Relaxed structures from a DFT study of these cases:
- an O vacancy with added H near the interface of SiO2 on the polar faces of GaN
- an O vacancy near the interface of SiO2 on the polar faces of GaN

They can include metastable forms and reference structures, such as a clean host or a free molecule. Learned potentials proposed many of the starting structures, and made any amorphous part.

A periodic cell (Ga79H7N75O72Si33, charge -1), relaxed in r2SCAN:
266
Lattice="11.4786 0 0 -0.4415 11.4701 0 0.483 -0.349 25.1699" pbc="T T T"
N 2.285 8.88 0.403
N 8.444 7.244 0.499
N 4.591 11.141 0.585
N 9.372 4.215 0.676
N 6.244 4.913 0.725
N 3.211 5.76 0.696
N 0.103 6.507 0.699
N 5.398 8.042 0.667
N 1.882 0.487 0.823
N 1.003 3.499 0.83
N 10.704 9.596 0.801
N 7.718 10.379 0.805
N 10.309 1.216 0.882
N 7.194 1.955 0.872
N 4.105 2.757 0.949
Ga 10.247 7.77 1.249
Ga 4.06 9.377 1.209
Ga 3.716 0.916 1.34
Ga 8.008 5.465 1.265
Ga 1.868 7.089 1.253
Ga 7.184 8.582 1.326
Ga 1.019 10.119 1.316
Ga 6.759 0.145 1.374
Ga 8.971 2.463 1.425
Ga 2.755 4.026 1.434
Ga 11.113 4.767 1.358
Ga 4.988 6.23 1.362
Ga 0.558 1.735 1.488
Ga 5.878 3.216 1.514
Ga 9.447 10.917 1.481
N 8.057 5.531 3.241
N 1.892 7.079 3.221
N 10.246 7.811 3.225
N 4.086 9.35 3.192
N 6.753 0.156 3.319
N 3.679 0.925 3.304
N 11.143 4.758 3.306
N 4.983 6.287 3.291
N 7.186 8.571 3.262
N 1.018 10.104 3.262
N 0.582 1.715 3.397
N 8.951 2.474 3.366
N 5.871 3.227 3.417
N 2.764 4.013 3.357
N 9.415 10.88 3.393
Ga 3.213 5.81 3.944
Ga 0.117 6.56 3.9
Ga 8.505 7.296 3.937
Ga 5.409 8.081 3.916
Ga 2.346 8.845 3.92
Ga 10.737 9.574 3.944
Ga 4.544 11.112 3.946
Ga 1.913 0.415 3.953
Ga 10.287 1.207 4.013
Ga 7.192 1.936 4.005
Ga 4.088 2.714 3.993
Ga 0.997 3.51 3.996
Ga 9.372 4.274 3.964
Ga 6.313 5.032 3.98
Ga 7.633 10.351 3.966
N 1.904 0.422 5.89
N 10.292 1.203 5.945
N 7.184 1.954 5.93
N 4.094 2.729 5.928
N 1.002 3.501 5.921
N 9.376 4.279 5.906
N 6.309 5.04 5.916
N 3.232 5.808 5.877
N 0.129 6.564 5.858
N 8.51 7.311 5.89
N 5.43 8.082 5.867
N 2.355 8.853 5.863
N 10.748 9.593 5.886
N 7.638 10.359 5.903
N 4.552 11.122 5.891
Ga 3.668 0.926 6.545
Ga 8.948 2.484 6.546
Ga 2.772 4.034 6.537
Ga 11.151 4.781 6.53
Ga 1.905 7.073 6.521
Ga 10.275 7.824 6.544
Ga 1.033 10.114 6.549
Ga 9.413 10.864 6.534
Ga 6.756 0.165 6.567
Ga 0.599 1.703 6.559
Ga 5.872 3.255 6.564
Ga 8.057 5.543 6.597
Ga 4.989 6.314 6.583
Ga 7.183 8.584 6.568
Ga 4.118 9.342 6.567
N 1.919 7.072 8.443
N 6.776 0.176 8.499
N 3.672 0.936 8.476
N 0.616 1.704 8.512
N 8.943 2.485 8.468
N 5.873 3.269 8.503
N 2.762 4.05 8.46
N 11.15 4.774 8.464
N 5.001 6.314 8.529
N 10.269 7.84 8.5
N 7.191 8.596 8.513
N 4.134 9.341 8.499
N 1.048 10.129 8.495
N 9.435 10.872 8.47
N 8.047 5.539 8.554
Ga 10.277 1.211 9.047
Ga 7.181 1.974 9.148
Ga 4.078 2.756 9.059
Ga 1.017 3.525 9.11
Ga 9.391 4.25 9.145
Ga 0.165 6.562 9.062
Ga 10.774 9.628 9.137
Ga 1.949 0.415 9.177
Ga 3.232 5.816 9.179
Ga 8.487 7.325 9.182
Ga 2.374 8.835 9.181
Ga 7.672 10.375 9.152
Ga 4.557 11.125 9.159
Ga 6.273 5.034 9.265
Ga 5.438 8.088 9.272
N 4.023 2.801 10.939
N 10.29 1.224 10.956
N 0.159 6.556 10.973
N 7.18 1.992 11.094
N 0.981 3.509 11.077
N 9.391 4.219 11.067
N 3.232 5.814 11.096
N 2.361 8.825 11.064
N 10.81 9.613 11.127
N 7.739 10.402 11.082
N 4.563 11.181 11.064
N 8.518 7.318 11.182
N 5.497 8.074 11.212
N 1.967 0.44 11.251
N 6.253 4.998 11.289
Ga 10.326 7.81 11.435
Ga 0.56 1.697 11.457
Ga 11.146 4.813 11.65
Ga 6.773 0.173 11.662
Ga 3.813 1.05 11.692
Ga 8.956 2.442 11.736
Ga 5.758 3.151 11.718
Ga 9.509 10.926 11.707
Ga 2.761 4.052 11.767
Ga 8.075 5.48 11.781
Ga 1.911 7.082 11.802
Ga 7.218 8.666 11.866
Ga 1.135 10.052 11.863
Ga 4.923 6.358 11.951
Ga 4.103 9.391 12.109
O 4.907 2.071 13.194
O 10.682 -0.052 13.34
H 2.683 3.949 13.289
H 1.738 6.946 13.311
O 6.717 -0.003 13.439
O 11.106 5.286 13.399
O 9.034 2.013 13.508
O 8.414 5.275 13.54
O 7.452 9.052 13.652
O 1.299 9.721 13.666
O 4.717 6.387 13.805
Si 9.743 0.822 14.339
Si 9.812 5.319 14.326
Si 6.995 10.415 14.402
Si 4.968 2.405 14.79
Si 2.356 9.478 14.831
O 6.117 3.572 14.906
O 3.36 10.732 15.048
O 8.283 11.222 15.046
O 3.062 8.063 15.138
Si 3.887 6.657 15.152
O 3.501 2.902 15.279
O 9.791 6.678 15.273
O 9.913 4.09 15.371
O 2.775 5.467 15.398
O 10.669 1.514 15.512
O 5.931 10.154 15.623
O 5.383 1.179 15.762
O 0.941 3.448 15.787
Si 2.475 3.971 15.926
Si 4.647 11.067 15.972
Si 10.879 3.028 16.074
O 7.484 5.699 16.056
Si 6.844 4.191 16.211
O 1.399 9.639 16.243
Si 8.653 6.802 16.4
O 4.821 6.721 16.536
O 8.28 8.395 16.6
O 10.292 10.162 16.681
O 7.869 3.103 16.833
Si 0.314 10.267 17.13
O 5.666 4.371 17.321
Si 8.894 9.64 17.418
O 2.712 3.966 17.513
O 4.221 10.767 17.511
O 10.372 3.026 17.646
O 7.841 10.808 17.75
Si 5.308 5.868 17.838
O 9.188 6.384 17.881
Si 8.813 3.023 18.151
O 0.743 11.034 18.435
H 0.412 7.832 18.495
O 6.647 6.353 18.677
Si 2.806 4.756 18.889
O 4.092 5.746 18.904
O 9.534 9.231 18.869
Si 4.804 -0.252 19.048
O 8.522 1.66 18.971
Si 8.175 5.872 19.047
Si 7.889 0.185 19.093
O 8.397 4.263 19.13
O 1.472 5.626 19.172
O 6.312 0.24 19.307
O 3.858 1.044 19.291
Si 0.973 7.079 19.642
O 2.925 3.589 19.973
O 3.958 9.947 19.99
Si 1.106 -0.103 20.079
O 2.252 7.896 20.192
Si 3.118 2.047 20.331
Si 9.45 10.017 20.303
O 1.617 1.378 20.426
O 8.622 6.547 20.444
O 8.07 10.842 20.359
O 10.604 11.144 20.457
O 11.273 6.877 20.749
Si 2.797 9.255 20.884
O 1.547 10.293 20.865
Si 9.801 7.234 21.31
O 9.619 8.843 21.371
O 4.015 2.172 21.653
O 5.335 0.016 22.341
O 3.176 8.883 22.414
Si 4.861 1.466 22.814
O 9.644 6.717 22.847
O 5.709 8.962 23.373
O 4.903 4.453 23.501
O 11.063 4.591 23.511
O 2.318 5.075 23.528
O 1.069 7.677 23.506
O 6.078 2.235 23.556
O 9.782 2.24 23.588
O 8.354 4.406 23.598
O 6.969 6.58 23.644
O 1.122 1.207 23.697
O 7.789 -0.237 23.762
O 4.278 6.908 23.77
Si 2.255 8.715 23.766
O 8.335 8.662 23.754
O 1.662 10.239 23.806
Ga 5.606 10.694 23.789
O 9.915 10.673 23.775
O 3.698 1.073 23.94
Ga 0.745 5.912 23.918
Si 8.514 7.079 23.944
Si 9.786 3.779 24.025
Ga 6.6 4.013 23.961
Ga 10.858 0.911 24.09
Si 3.768 5.388 24.076
Si 5.724 7.57 24.073
Si 2.314 0.307 24.244
Si 8.452 10.189 24.21
H 7.646 1.577 25.016
H 1.496 3.103 24.976
H 11.132 9.361 24.954
H 4.656 2.44 25.105

A periodic cell (Ga79H7N75O72Si33, net moment 1 μB), relaxed in r2SCAN:
266
Lattice="11.4786 0 0 -0.4415 11.4701 0 0.483 -0.349 25.1699" pbc="T T T"
N 2.298 8.848 0.434
N 8.444 7.204 0.522
N 4.59 11.108 0.615
N 9.376 4.182 0.697
N 3.22 5.728 0.737
N 0.11 6.478 0.706
N 5.397 8.006 0.699
N 1.883 0.458 0.845
N 6.245 4.876 0.753
N 10.705 9.562 0.824
N 7.716 10.35 0.847
N 10.308 1.184 0.902
N 7.191 1.923 0.9
N 1.004 3.465 0.851
N 4.104 2.722 0.974
Ga 4.064 9.345 1.229
Ga 8.009 5.428 1.274
Ga 1.87 7.058 1.265
Ga 10.248 7.733 1.251
Ga 7.186 8.548 1.337
Ga 1.022 10.088 1.319
Ga 6.755 0.112 1.392
Ga 3.713 0.881 1.353
Ga 8.972 2.429 1.434
Ga 2.754 3.99 1.449
Ga 11.117 4.739 1.358
Ga 4.994 6.196 1.386
Ga 0.556 1.701 1.498
Ga 5.874 3.182 1.533
Ga 9.449 10.887 1.495
N 1.888 7.046 3.248
N 10.242 7.774 3.241
N 4.082 9.316 3.225
N 6.745 0.12 3.349
N 3.67 0.89 3.332
N 11.138 4.723 3.317
N 8.051 5.494 3.26
N 4.979 6.254 3.322
N 7.179 8.536 3.285
N 1.013 10.07 3.279
N 0.574 1.677 3.418
N 8.944 2.437 3.387
N 5.86 3.19 3.445
N 2.757 3.975 3.377
N 9.409 10.845 3.417
Ga 0.109 6.521 3.902
Ga 8.499 7.26 3.938
Ga 5.404 8.048 3.928
Ga 2.338 8.814 3.931
Ga 10.733 9.538 3.944
Ga 1.903 0.377 3.965
Ga 10.28 1.17 4.024
Ga 7.184 1.9 4.013
Ga 4.075 2.678 4.007
Ga 0.989 3.474 3.998
Ga 9.367 4.239 3.964
Ga 6.308 4.995 3.987
Ga 3.206 5.77 3.951
Ga 7.627 10.315 3.974
Ga 4.535 11.08 3.961
N 1.887 0.381 5.917
N 7.165 1.915 5.949
N 0.988 3.462 5.928
N 9.362 4.244 5.915
N 6.295 5.001 5.933
N 3.22 5.761 5.896
N 0.117 6.52 5.874
N 8.496 7.274 5.9
N 5.417 8.048 5.897
N 2.341 8.826 5.891
N 10.739 9.554 5.896
N 7.626 10.322 5.928
N 4.538 11.09 5.923
N 10.277 1.163 5.969
N 4.069 2.693 5.956
Ga 8.93 2.452 6.54
Ga 11.138 4.73 6.533
Ga 1.896 7.035 6.501
Ga 10.262 7.788 6.534
Ga 9.407 10.818 6.542
Ga 6.747 0.128 6.571
Ga 3.644 0.892 6.556
Ga 0.585 1.672 6.564
Ga 5.849 3.216 6.561
Ga 2.741 3.993 6.559
Ga 8.044 5.507 6.595
Ga 4.974 6.27 6.575
Ga 7.18 8.545 6.569
Ga 4.105 9.311 6.568
Ga 1.006 10.08 6.57
N 1.919 7.039 8.426
N 6.756 0.138 8.528
N 3.638 0.901 8.505
N 0.597 1.669 8.518
N 8.912 2.453 8.467
N 5.835 3.229 8.509
N 2.71 4.007 8.501
N 11.131 4.713 8.476
N 4.978 6.271 8.539
N 10.255 7.794 8.488
N 7.191 8.554 8.533
N 4.122 9.316 8.538
N 1.008 10.091 8.544
N 9.427 10.809 8.491
N 8.021 5.506 8.56
Ga 10.26 1.172 9.011
Ga 0.152 6.518 9.001
Ga 7.155 1.949 9.136
Ga 4.042 2.727 9.069
Ga 9.363 4.22 9.133
Ga 2.331 8.791 9.124
Ga 4.537 11.13 9.127
Ga 1.9 0.399 9.217
Ga 0.967 3.457 9.189
Ga 6.252 4.985 9.249
Ga 3.204 5.77 9.181
Ga 8.504 7.281 9.196
Ga 5.452 8.029 9.203
Ga 10.739 9.541 9.198
Ga 7.667 10.339 9.163
N 10.223 1.186 10.887
N 0.216 6.521 10.867
N 3.98 2.76 10.954
N 7.115 1.962 11.086
N 9.345 4.21 11.072
N 3.212 5.767 11.105
N 2.369 8.794 11.061
N 7.736 10.369 11.108
N 4.529 11.153 11.114
N 0.891 3.431 11.214
N 8.503 7.269 11.172
N 5.478 8.06 11.217
N 10.783 9.488 11.242
N 1.923 0.416 11.256
N 6.197 4.965 11.272
Ga 4.114 9.344 11.483
Ga 11.096 4.843 11.608
Ga 6.795 0.161 11.696
Ga 3.737 1.046 11.741
Ga 0.426 1.572 11.71
Ga 8.915 2.418 11.663
Ga 5.708 3.121 11.74
Ga 10.341 7.595 11.668
Ga 9.534 10.912 11.668
Ga 2.709 4 11.797
Ga 8.006 5.453 11.773
Ga 1.883 7.009 11.783
Ga 7.265 8.619 11.874
Ga 1.097 10.044 11.865
Ga 4.892 6.291 11.963
O 10.624 6.041 13.06
O 11.011 0.364 13.168
O 4.863 2.046 13.223
H 2.734 3.937 13.322
H 1.674 6.984 13.294
O 6.69 -0.137 13.443
O 8.967 2.004 13.427
O 8.167 5.33 13.566
O 1.577 9.826 13.58
O 7.424 8.936 13.664
O 4.711 6.555 13.771
Si 9.863 0.94 14.238
Si 9.594 5.586 14.248
Si 7.125 10.364 14.378
O 8.562 11.106 14.693
Si 4.949 2.432 14.827
O 6.036 3.664 14.861
Si 2.419 9.603 14.915
O 3.703 10.606 14.862
O 10.107 4.247 14.968
Si 3.864 6.737 15.139
O 2.988 8.099 15.087
O 2.822 5.484 15.294
O 9.637 6.829 15.286
O 3.504 2.914 15.377
O 10.586 1.681 15.476
O 0.96 3.512 15.646
O 6.199 10.265 15.713
O 5.446 1.211 15.757
Si 10.877 3.211 15.935
Si 2.467 4.038 15.921
O 7.37 5.87 16.034
Si 4.815 11.074 15.953
Si 6.76 4.345 16.151
O 1.54 10.03 16.186
Si 8.532 6.966 16.447
O 4.774 6.831 16.518
O 7.872 3.311 16.694
O 8.244 8.553 16.653
O 10.468 10.086 16.72
O 5.591 4.478 17.275
Si 9.062 9.725 17.441
Si 0.479 9.851 17.367
O 4.291 10.735 17.448
O 10.321 3.348 17.471
O 2.507 4.184 17.506
O 8.09 10.993 17.669
Si 5.249 5.974 17.828
O 9.105 6.489 17.882
H 0.574 8.501 17.931
Si 8.785 3.208 18.04
O 0.83 10.963 18.512
O 6.578 6.459 18.663
O 8.515 1.831 18.827
Si 2.812 4.792 18.944
O 4.035 5.856 18.883
O 9.542 9.283 18.94
Si 8.012 0.305 18.999
Si 4.468 11.146 19.007
O 8.319 4.373 19.079
Si 8.101 5.981 19.054
O 6.43 0.176 19.188
O 3.985 0.966 19.311
O 1.512 5.552 19.529
O 3.208 3.532 19.832
O 4.063 9.863 19.948
Si 1.221 -0.097 20.081
O 1.686 1.437 20.346
Si 3.219 2.005 20.288
O 2.164 7.989 20.255
Si 9.506 10.11 20.345
O 8.215 11.076 20.316
O 8.518 6.625 20.466
O 10.755 11.101 20.597
Si 1.26 6.69 20.66
O 11.142 7.023 20.666
Si 2.872 9.301 20.912
O 1.767 10.473 20.984
Si 9.703 7.329 21.313
O 9.469 8.925 21.433
O 4.027 2.147 21.671
O 5.349 -0.015 22.352
O 3.234 8.875 22.449
Si 4.866 1.435 22.825
O 9.614 6.73 22.837
O 5.706 8.929 23.415
O 4.914 4.422 23.532
O 11.053 4.581 23.527
O 1.103 7.657 23.526
O 6.08 2.197 23.591
O 9.783 2.212 23.615
O 8.357 4.389 23.63
O 2.325 4.988 23.602
O 1.125 1.179 23.728
O 6.955 6.538 23.675
O 7.786 -0.263 23.806
O 4.265 6.871 23.805
O 8.299 8.625 23.826
Si 2.295 8.695 23.78
O 1.667 10.201 23.849
O 9.914 10.631 23.825
Ga 5.605 10.665 23.803
Ga 0.766 5.882 23.905
O 3.71 1.031 23.961
Si 9.789 3.753 24.041
Ga 6.607 3.973 23.977
Si 8.502 7.04 23.962
Ga 10.859 0.875 24.095
Si 3.777 5.344 24.115
Si 5.717 7.532 24.101
Si 8.445 10.156 24.245
Si 2.321 0.275 24.255
H 7.636 1.542 25.044
H 1.505 3.07 24.997
H 11.131 9.334 24.977
H 4.66 2.401 25.129

A periodic cell (Ga79H7N75O72Si33, charge -1), relaxed in r2SCAN:
266
Lattice="11.4786 0 0 -0.4415 11.4701 0 0.483 -0.349 25.1699" pbc="T T T"
N 2.281 8.842 0.416
N 8.427 7.211 0.509
N 4.577 11.107 0.607
N 9.356 4.182 0.689
N 6.227 4.878 0.744
N 3.197 5.725 0.714
N 0.09 6.475 0.704
N 5.382 8.005 0.686
N 1.865 0.448 0.836
N 0.987 3.462 0.841
N 10.689 9.559 0.814
N 7.701 10.348 0.834
N 10.293 1.184 0.893
N 7.176 1.922 0.895
N 4.087 2.72 0.969
Ga 10.23 7.733 1.249
Ga 4.044 9.342 1.218
Ga 3.695 0.878 1.346
Ga 7.991 5.433 1.267
Ga 1.854 7.059 1.255
Ga 7.168 8.548 1.333
Ga 1.009 10.078 1.31
Ga 6.74 0.11 1.389
Ga 8.957 2.428 1.43
Ga 2.737 3.991 1.44
Ga 11.099 4.735 1.357
Ga 4.972 6.196 1.374
Ga 0.543 1.695 1.493
Ga 5.859 3.181 1.527
Ga 9.435 10.885 1.487
N 1.874 7.042 3.237
N 10.227 7.772 3.234
N 4.067 9.314 3.214
N 6.731 0.118 3.342
N 3.656 0.887 3.323
N 11.123 4.719 3.311
N 8.036 5.493 3.251
N 4.963 6.252 3.31
N 7.165 8.534 3.277
N 0.999 10.065 3.269
N 0.561 1.673 3.41
N 8.93 2.434 3.38
N 5.846 3.188 3.437
N 2.743 3.974 3.368
N 9.395 10.842 3.407
Ga 3.191 5.768 3.949
Ga 0.097 6.519 3.901
Ga 8.484 7.258 3.936
Ga 5.388 8.046 3.925
Ga 2.324 8.81 3.927
Ga 10.72 9.536 3.943
Ga 1.89 0.372 3.962
Ga 10.267 1.166 4.021
Ga 7.17 1.898 4.011
Ga 4.061 2.675 4.003
Ga 0.976 3.47 3.996
Ga 9.353 4.237 3.962
Ga 6.293 4.994 3.983
Ga 7.614 10.313 3.974
Ga 4.521 11.076 3.958
N 1.875 0.376 5.912
N 7.154 1.911 5.944
N 4.057 2.688 5.948
N 0.977 3.458 5.924
N 9.351 4.239 5.909
N 6.284 4.998 5.926
N 3.209 5.757 5.891
N 0.106 6.517 5.869
N 8.485 7.272 5.895
N 5.405 8.044 5.891
N 2.33 8.822 5.883
N 10.727 9.552 5.892
N 7.615 10.318 5.923
N 4.525 11.085 5.917
N 10.265 1.158 5.963
Ga 8.92 2.447 6.542
Ga 11.128 4.727 6.532
Ga 1.887 7.033 6.504
Ga 10.251 7.786 6.537
Ga 9.396 10.814 6.547
Ga 6.734 0.123 6.572
Ga 3.631 0.887 6.56
Ga 0.575 1.667 6.566
Ga 5.837 3.212 6.562
Ga 2.732 3.988 6.56
Ga 8.034 5.504 6.594
Ga 4.963 6.268 6.578
Ga 7.167 8.542 6.573
Ga 4.092 9.306 6.572
Ga 0.996 10.074 6.574
N 1.914 7.038 8.428
N 6.744 0.132 8.524
N 3.626 0.894 8.506
N 0.588 1.664 8.516
N 8.903 2.448 8.466
N 5.825 3.224 8.506
N 2.704 4.001 8.498
N 11.124 4.71 8.473
N 4.972 6.269 8.538
N 10.245 7.793 8.487
N 7.179 8.55 8.533
N 4.111 9.309 8.536
N 1.001 10.083 8.544
N 9.418 10.805 8.492
N 8.015 5.503 8.554
Ga 10.254 1.167 9.023
Ga 0.144 6.517 9.001
Ga 7.144 1.942 9.137
Ga 4.033 2.717 9.079
Ga 9.356 4.216 9.132
Ga 2.325 8.79 9.146
Ga 4.524 11.12 9.137
Ga 1.887 0.39 9.231
Ga 0.961 3.452 9.192
Ga 6.247 4.98 9.248
Ga 3.197 5.765 9.181
Ga 8.494 7.278 9.202
Ga 5.438 8.029 9.217
Ga 10.733 9.539 9.21
Ga 7.657 10.335 9.168
N 10.221 1.182 10.897
N 0.211 6.519 10.864
N 3.973 2.749 10.964
N 7.109 1.954 11.082
N 9.341 4.207 11.068
N 3.213 5.759 11.102
N 2.362 8.791 11.085
N 7.726 10.363 11.113
N 4.517 11.148 11.113
N 0.89 3.428 11.21
N 8.499 7.265 11.178
N 5.47 8.053 11.229
N 1.906 0.403 11.27
N 6.204 4.952 11.261
N 10.778 9.486 11.251
Ga 11.095 4.837 11.602
Ga 4.106 9.342 11.563
Ga 6.78 0.154 11.692
Ga 0.42 1.571 11.737
Ga 8.908 2.414 11.659
Ga 5.705 3.115 11.748
Ga 10.34 7.596 11.674
Ga 9.524 10.906 11.688
Ga 3.72 1.035 11.759
Ga 2.704 3.994 11.803
Ga 8.005 5.448 11.778
Ga 1.881 6.999 11.785
Ga 7.257 8.614 11.884
Ga 1.09 10.034 11.906
Ga 4.901 6.272 11.951
O 10.638 6.026 13.055
O 10.959 0.349 13.194
O 4.886 2.09 13.243
H 2.718 3.95 13.33
H 1.672 6.934 13.294
O 6.635 -0.161 13.436
O 8.934 2.024 13.429
O 8.182 5.333 13.573
O 1.504 9.812 13.645
O 7.413 8.942 13.676
O 4.792 6.409 13.775
Si 9.816 0.956 14.249
Si 9.612 5.588 14.249
Si 7.081 10.365 14.387
O 8.492 11.144 14.72
Si 4.978 2.464 14.847
O 6.083 3.678 14.892
O 3.148 8.112 14.921
Si 2.399 9.547 14.948
O 3.594 10.668 14.944
O 10.124 4.265 14.994
Si 3.932 6.713 15.108
O 2.829 5.52 15.325
O 9.678 6.844 15.27
O 3.545 2.967 15.41
O 10.543 1.71 15.478
O 0.982 3.526 15.669
O 6.137 10.25 15.71
O 5.457 1.225 15.764
Si 10.897 3.22 15.948
Si 2.484 4.068 15.949
Si 4.775 11.095 15.972
O 7.427 5.895 16.055
Si 6.81 4.369 16.168
O 1.533 9.646 16.307
Si 8.597 7.001 16.446
O 4.826 6.844 16.498
O 8.353 8.595 16.644
O 7.913 3.327 16.719
O 10.511 10.243 16.653
Si 0.564 10.874 16.864
O 5.646 4.507 17.298
Si 9.173 9.789 17.413
O 10.361 3.36 17.495
O 2.521 4.232 17.536
O 4.3 10.774 17.484
O 8.131 11.005 17.675
Si 5.302 6.011 17.822
O 9.162 6.51 17.884
Si 8.825 3.221 18.062
H 0.46 7.486 18.395
O 0.892 10.929 18.503
O 6.631 6.497 18.665
O 8.556 1.844 18.852
O 4.081 5.917 18.87
O 9.658 9.322 18.904
Si 8.061 0.308 19.005
Si 2.871 4.838 18.97
Si 4.511 11.175 19.035
O 8.363 4.398 19.092
Si 8.152 6.009 19.052
O 6.481 0.186 19.206
O 4.053 1.01 19.345
O 1.604 5.579 19.627
Si 0.981 7.073 19.698
O 3.311 3.579 19.835
Si 1.268 -0.042 20.032
O 4.111 9.895 19.975
O 2.144 8.095 20.159
O 1.712 1.507 20.279
Si 3.252 2.051 20.286
Si 9.591 10.131 20.314
O 8.272 11.064 20.311
O 8.585 6.658 20.458
O 10.807 11.161 20.576
O 11.24 6.978 20.781
Si 2.868 9.347 20.879
O 1.819 10.57 20.98
Si 9.773 7.342 21.321
O 9.573 8.945 21.407
O 3.995 2.171 21.709
O 5.348 0.002 22.345
O 3.2 8.862 22.407
Si 4.849 1.439 22.833
O 9.623 6.747 22.843
O 5.684 8.936 23.406
O 4.897 4.432 23.514
O 11.037 4.576 23.523
O 1.089 7.635 23.505
O 6.059 2.203 23.605
O 9.769 2.212 23.608
O 8.339 4.386 23.617
O 2.303 5.021 23.556
O 1.117 1.175 23.719
O 6.947 6.548 23.659
Si 2.272 8.68 23.743
O 7.773 -0.254 23.799
O 4.253 6.878 23.79
O 8.284 8.638 23.793
O 1.648 10.188 23.833
O 9.901 10.636 23.817
Ga 5.592 10.672 23.797
Ga 0.736 5.883 23.91
Si 8.492 7.056 23.948
O 3.703 1.008 23.968
Si 9.77 3.752 24.035
Ga 6.587 3.982 23.974
Ga 10.85 0.878 24.087
Si 3.754 5.353 24.089
Si 5.703 7.538 24.089
Si 2.305 0.26 24.246
Si 8.431 10.163 24.234
H 7.621 1.541 25.039
H 1.484 3.062 24.988
H 11.117 9.328 24.967
H 4.648 2.401 25.124
